First-principles data

According to r2SCAN+rVV10//rev-vdW-DF2, SiHCl3* → SiHCl2* + Cl* on Si-terminated Mo3Si(110) with 8.9 Cl nm⁻² preadsorbed (periodic surface cell of 1.35 square nanometres) (remark: not checked against measurements; the layer rearranges into a higher form than its reference, and a lower one may exist) has a reaction energy (each species adsorbed separately) of 2.17 eV.
At the HSE06 hybrid DFT level, Cl on O's site in amorphous InGaZnO4 (cooled at 3 K/ps) (at an O site originally bonded to Zn at 1.98 Å, In at 2.15 Å, In at 2.17 Å, In at 2.19 Å) (remark: a learned potential made the glass; not checked against measurements; one site in one model) shows a Fermi level, counted upwards from the conduction band minimum, at which the ion takes two electrons and parts into a neutral O vacancy and a distant ion (charge +1) of 0.54 eV.
According to HSE06 hybrid DFT, interstitial Cr in rock-salt PbSe (Fm-3m) (remark: a lower state may be missing; a further charge may be stable; this method missed its lab check) has a lowest stable charge of 0.00 e.
According to r2SCAN+rVV10//rev-vdW-DF2, atomic Cl adsorbed on Si-terminated MnP-type RhSi(011) (axes b < a < c) precovered with 4.4 CH2CHCH2 per nm² (periodic surface cell of 1.58 square nanometres) (remark: the same calculation in rev-vdW-DF2 missed its lab check on clean surfaces; the layer rearranges into a higher form than its reference, and a lower one may exist) has an adsorption energy (negative if bound) of -3.00 eV and a change in adsorption energy from the clean surface (positive if weaker) of 0.73 eV.
At the r2SCAN meta-GGA level, cleavage on the (001) plane of nickel trialuminide (No. 62) (cementite structure, c < a < b) (remark: this method missed its lab check; leaves out plastic flow and lattice trapping) shows a Griffith mode-I fracture toughness (lowest over the crack front's directions) of 0.74 MPa m^0.5 and a Griffith mode-I fracture toughness (highest over the crack front's directions) of 0.76 MPa m^0.5.
According to r2SCAN meta-GGA, an O atom (bonded to 2 In and 2 Zn; 3.20 Å from the defect) at an O vacancy (charge +2; the missing O was bonded to 1 Ga and 3 Zn; nearest metals Zn at 1.7 Å, Ga at 2.3 Å, Ga at 2.6 Å, Zn at 2.8 Å and Zn at 2.8 Å) in a-InGaZnO (In:Ga:Zn = 1:3:6) (remark: such values missed their lab check; a learned potential made the glass; includes a lasting rearrangement of the glass) has a quadrupole coupling C_Q of ¹⁷O of 1.87 MHz and a field-gradient asymmetry η of 0.77.
According to r2SCAN+rVV10//rev-vdW-DF2, the elementary step HCHO* → CH2* + O* on Cl-covered Ir(111) with 7.8 preadsorbed Cl atoms per nm² (periodic surface cell of 1.03 square nanometres) (remark: the same calculation in rev-vdW-DF2 missed its lab check on clean surfaces' barriers; the layer rearranges into a higher form than its reference, and a lower one may exist; the barrier may be too high, as the path starts above the reactants' lowest state; the search may have missed a lower arrangement of the layer; a lower path, on which other bonds change too, may exist) has a reverse activation barrier from the separately adsorbed products of 1.62 eV.
At the r2SCAN meta-GGA level, one impact of a neutral 25 eV Ar atom on initially bare TiN(100), after 5.6 exchanges per nm² of N for O (incident along the normal, on a line that passes 1.02 Å from O at the top and 1.35 Å from Ti 0.2 Å below the top, slab at 0 K, at the moment of the greatest force on the projectile) (remark: not checked against measurements; one trajectory, not a mean) shows a potential energy (relative to the slab at rest and the projectile far away) of 12.14 eV.